Computed values

DFT (r2SCAN) run on orthorhombic ScCrO₄ [Cmcm] finished: length of lattice vector a = 5.619 Å, unit-cell parameter b = 8.403 Å, unit-cell parameter c = 6.568 Å
DFT (r2SCAN) run on tetragonal SrAgCuSi₂ [I4̄m2], Pb on the Si site, substitution level 1/10 finished: length of lattice vector a = 4.340 Å, unit-cell parameter c = 10.32 Å, mean dopant-site bond length (CN = 5) = 2.792 Å, relative variation of the volume per atom = 3.620 %
DFT (r2SCAN) run on kesterite-type CZTSe, Mg on the Sn site, substitution level 1/5 finished: length of lattice vector a = 5.680 Å, unit-cell parameter c = 11.38 Å, mean dopant-site bond length (CN = 4) = 2.556 Å, relative variation of the volume per atom = -0.661 %
DFT (PBEsol) run on cubic DyPtSb [F4̄3m] finished: length of lattice vector a = 6.536 Å
DFT (r2SCAN) run on rhombohedral Pb₇S₆Se [R3̄] finished: length of lattice vector a = 11.23 Å, unit-cell parameter c = 10.41 Å
DFT (r2SCAN) run on trigonal KAsSeO₆ [P312] finished: length of lattice vector a = 4.822 Å, unit-cell parameter c = 6.071 Å
DFT (PBEsol) run on Fe3Co2Pt7Ni2 [P4/mmm], Al substituting for Pt (next to 8 Co and 4 Pt), 14.3% Al finished: length of lattice vector a = 2.691 Å, unit-cell parameter c = 24.87 Å, mean dopant-site bond length (CN = 12) = 2.531 Å, relative variation of the volume per atom = -1.788 %
DFT (r2SCAN) run on monoclinic RuIr₃ [C2/m] finished: length of lattice vector a = 5.415 Å, unit-cell parameter b = 5.410 Å, unit-cell parameter c = 8.119 Å
hybrid DFT (HSE06) run on BaLu2O4 [I41/amd] finished: length of lattice vector a = 6.933 Å, unit-cell parameter c = 9.798 Å
DFT (r2SCAN) run on orthorhombic WRu₆Al₅ [Cmmm] finished: length of lattice vector a = 4.256 Å, unit-cell parameter b = 12.71 Å, unit-cell parameter c = 6.004 Å
DFT (r2SCAN) run on LaZn3Al [I4mm] finished: length of lattice vector a = 4.342 Å, unit-cell parameter c = 10.46 Å, D_calc = 6.098 g/cm³, mean nearest-neighbour distance = 2.689 Å, minimum atomic pair distance r_min = 2.515 Å
r2SCAN+D3(BJ) run on rhombohedral TaMoS₃Se [R3m], As on the Se site, substitution level 1/4 finished: length of lattice vector a = 3.292 Å, unit-cell parameter c = 36.40 Å, mean dopant-site bond length (CN = 3) = 2.548 Å, relative variation of the volume per atom = -0.602 %
r2SCAN+D3(BJ) run on monoclinic TeOSe [P2₁/m], Sb on the Se site, substitution level 1/8 finished: length of lattice vector a = 4.344 Å, unit-cell parameter b = 3.754 Å, unit-cell parameter c = 7.877 Å, mean dopant-site bond length (CN = 2) = 2.876 Å, relative variation of the volume per atom = 2.671 %
DFT (r2SCAN) run on orthorhombic Ag₃SiTe₄ [Pmn2₁] finished: length of lattice vector a = 8.597 Å, unit-cell parameter b = 7.669 Å, unit-cell parameter c = 7.384 Å, D_calc = 5.881 g/cm³, mean nearest-neighbour distance = 2.618 Å, minimum atomic pair distance r_min = 2.531 Å
DFT (r2SCAN) run on tetragonal Ca₂AuNi₃Ge₄ [P4̄m2] finished: length of lattice vector a = 4.160 Å, unit-cell parameter c = 9.837 Å
DFT (r2SCAN) run on sanmartinite (zinc tungstate), La on the W site, substitution level 1/4 finished: length of lattice vector a = 4.855 Å, unit-cell parameter b = 5.633 Å, unit-cell parameter c = 5.267 Å, mean dopant-site bond length (CN = 6) = 2.407 Å, relative variation of the volume per atom = 9.115 %
DFT (r2SCAN) run on 1T-platinum ditelluride, Ti on the Pt site, 16.7% Ti-doped finished: length of lattice vector a = 4.026 Å, unit-cell parameter c = 5.774 Å, mean dopant-site bond length (CN = 6) = 2.790 Å, relative variation of the volume per atom = 3.595 %
DFT (r2SCAN) run on tetragonal LaTi₂O₆ [I4̄2m] finished: length of lattice vector a = 5.444 Å, unit-cell parameter c = 7.760 Å, D_calc = 4.774 g/cm³, mean nearest-neighbour distance = 2.005 Å, mean interatomic distance between titanium and its 6 nearest neighbouring atoms = 1.939 Å
DFT (r2SCAN) run on Na2BeGeSe4 [I-4] finished: length of lattice vector a = 6.563 Å, unit-cell parameter c = 8.982 Å
DFT (r2SCAN) run on orthorhombic Pb₇HgTe₈ [Pmmm] finished: length of lattice vector a = 4.586 Å, unit-cell parameter b = 6.507 Å, unit-cell parameter c = 18.28 Å
DFT (r2SCAN) run on orthorhombic Sc₂ZrCoCu₂Al₃ [Amm2] finished: length of lattice vector a = 3.966 Å, unit-cell parameter b = 11.40 Å, unit-cell parameter c = 6.485 Å, D_calc = 5.078 g/cm³, mean nearest-neighbour distance = 2.565 Å, mean interatomic distance between scandium and its 15 nearest neighbouring atoms = 3.059 Å
DFT (r2SCAN) run on monoclinic Y₆PtTe₃S₂ [C2/m], Br on the S site, substitution level 1/8 finished: length of lattice vector a = 7.238 Å, unit-cell parameter b = 12.52 Å, unit-cell parameter c = 7.413 Å, mean dopant-site bond length (CN = 6) = 3.038 Å, relative variation of the volume per atom = 0.985 %
DFT (r2SCAN) run on tetragonal MgSc₂Sn [P4/mmm], Cd on the Sn site, substitution level 1/8 finished: length of lattice vector a = 4.538 Å, unit-cell parameter c = 4.312 Å, mean dopant-site bond length (CN = 12) = 3.135 Å, relative variation of the volume per atom = 0.007 %
DFT (r2SCAN) run on tetragonal Sc₄ZrPd₅ [P4/mmm], Mg on the Sc site (site 2 of 2), 12.5% Mg-doped finished: length of lattice vector a = 3.279 Å, unit-cell parameter c = 16.55 Å, mean dopant-site bond length (CN = 8) = 2.831 Å, relative variation of the volume per atom = -1.273 %
DFT (r2SCAN) run on Ba8AgAs5 [I-4], Ge substituting for As (site 1 of 2), 5% Ge finished: length of lattice vector a = 10.06 Å, unit-cell parameter c = 10.01 Å, mean dopant-site bond length (CN = 8) = 3.469 Å, relative variation of the volume per atom = 0.230 %
HSE06+D3 run on triclinic ZrSe₂I₂ [P1̄] finished: length of lattice vector a = 7.306 Å, unit-cell parameter b = 7.345 Å, unit-cell parameter c = 7.984 Å, D_calc = 5.037 g/cm³, mean nearest-neighbour distance = 2.650 Å, mean interatomic distance between zirconium and its 9 nearest neighbouring atoms = 2.931 Å
DFT (r2SCAN) run on cubic WPdNi₄ [F4̄3m] finished: length of lattice vector a = 6.560 Å
DFT (r2SCAN) run on trigonal MgBeZn₂Te₄ [P3m1] finished: length of lattice vector a = 4.285 Å, unit-cell parameter c = 14.26 Å
DFT (r2SCAN) run on tetragonal TaFe₂Ni₉ [P4/mmm] finished: length of lattice vector a = 3.562 Å, unit-cell parameter c = 10.64 Å
DFT (r2SCAN) run on orthorhombic GaAlNP [Pmc2₁] finished: length of lattice vector a = 3.512 Å, unit-cell parameter b = 6.048 Å, unit-cell parameter c = 5.687 Å
DFT (r2SCAN) run on Zr4ZnPd17Ag2 [I4mm] finished: length of lattice vector a = 5.695 Å, unit-cell parameter c = 23.46 Å
DFT (r2SCAN) run on hexagonal Y₈Te [P6̄2m] finished: length of lattice vector a = 9.282 Å, unit-cell parameter c = 3.867 Å